First-principles data

Formula  Theory  Remark  Adsorption energy from the free atom (negative if bound) [eV]
Mo on Cu(100)-supported pseudomorphic bilayer Zn (one adatom)  DFT-PBEsol  the same calculation in r2SCAN+rVV10 missed its lab check on metal adatoms; a lower site may have been missed; the adatom is metastable, as it's lower once it enters or rearranges the surface; the adatom is partly embedded, or the surface buckles under it; probably depends on the cell's size; functionals disagree on its spin; the added element's arrangement is assumed  -3.568
a single Ti adatom on Rh(100)  RPBE  the same calculation in r2SCAN+rVV10 missed its lab check on metal adatoms  -6.311
a single Co adatom on monolayer h-BN under 3% of biaxial tension  rev-vdW-DF2  the same calculation in r2SCAN+rVV10 missed its lab check on metal adatoms; a closer site of lower spin may have been missed  -0.679
isolated Ta adatom on Ru(0001) under 3% biaxial tensile strain  r²SCAN+rVV10  this method missed its lab check on metal adatoms  -8.267
lone W adatom on 1.5% biaxially compressed Al(111)  DFT-PBEsol  the same calculation in r2SCAN+rVV10 missed its lab check on metal adatoms; the adatom is metastable, as it's lower once it enters or rearranges the surface  -4.707
lone Fe ad-atom directly on InP(110), with no layer in between  rev-vdW-DF2  the same calculation in r2SCAN+rVV10 missed its lab check on metal adatoms; the adatom is metastable, as it's lower once it enters or rearranges the surface; it lies within the top layers, so is no ordinary adatom; functionals disagree on its spin  -2.977
Zr monomer on Ir(100)  DFT-PBEsol  the same calculation in r2SCAN+rVV10 missed its lab check on metal adatoms  -9.250
one Sn adatom on O/TiN(111) (θ_O = 1 ML, O on the sites of the next N layer)  RPBE  the same calculation in r2SCAN+rVV10 missed its lab check on metal adatoms; an idealized termination  -2.364
a single W adatom on Ta(110) with Au in a quarter of its top layer  RPBE  the same calculation in r2SCAN+rVV10 missed its lab check on metal adatoms; the added element's arrangement is assumed  -5.645
isolated Co adatom on Mo(110) with 25% Mn in the top layer  RPBE  the same calculation in r2SCAN+rVV10 missed its lab check on metal adatoms; the added element's arrangement is assumed  -3.874
isolated Au adatom on W(110) under 1.5% biaxial tensile strain  RPBE  the same calculation in r2SCAN+rVV10 missed its lab check on metal adatoms  -3.249
Nb monomer on Ti(0001)  r²SCAN+rVV10  this method missed its lab check on metal adatoms; functionals disagree on its spin  -5.186
a single Ag adatom on monolayer MoS2 under 3% of biaxial tension  rev-vdW-DF2  the same calculation in r2SCAN+rVV10 missed its lab check on metal adatoms  -0.750
lone Al ad-atom directly on InAs(110), with no layer in between  rev-vdW-DF2  the same calculation in r2SCAN+rVV10 missed its lab check on metal adatoms; the adatom is metastable, as it's lower once it enters or rearranges the surface  -2.271
lone Ni adatom on 3% biaxially compressed Pt(111)  r²SCAN+rVV10  this method missed its lab check on metal adatoms; the program warned about an electronic state  -4.114
isolated Sb adatom on single-layer MoTe2  DFT-PBEsol  not checked against measurements  -0.617